First-principles data

HfO2 (Pca21), Y on Hf's site next to Zr on Hf's site, charge 0, spin 1/2, about C1 symmetry, nucleus: O with 3 Hf at 2.13 to 2.25 Å and 1 O at 2.35 Å, with the most spin
functional: DD-PBE0 on HSE06 geometries
remark: the electron may be partly the host's own
¹⁷O Fermi contact term: -48.8 MHz
axial component of the ¹⁷O hyperfine tensor, (A∥ − A_iso)/2: -90.1 MHz
¹⁷O quadrupolar coupling constant CQ: -8.91 MHz
net spin within the atom's Voronoi cell: 0.569 electrons

alpha-aluminium oxide, La_Al-Zr_Al associate, charge 0, spin 1/2, about C3 symmetry, nucleus: O with 2 Al at 1.83 Å, 1 Zr at 2.13 Å and 1 La at 2.48 Å, 2.13 Å from the atom with the most spin, mean of 3 alike
functional: r2SCAN on HSE06 geometries
remark: in a test radical the isotropic part was over 25% off the all-electron value
¹⁷O Fermi contact term: -4.22 MHz
axial component of the ¹⁷O hyperfine tensor, (A∥ − A_iso)/2: -3.69 MHz